- MgCu$_{2}$SiO$_{4}$ in P-3m1: PBE+U+D3 (remark: doubtful) density of states N(E) averaged over approximately E$_{F}$ ± 0.2 eV 0.299 states/eV per atom
- ordered AlAs$_{0.5}$Sb$_{0.5}$ in R3m: revTPSS calculated band gap 0.8 eV
- La$_{2}$ScAlO$_{6}$ in P4/mmm: PBEsol ΔE$_{f}$ -3.4 eV/atom
- AlInN2 in Cm: PBE cell volume per atom 13 Å³/atom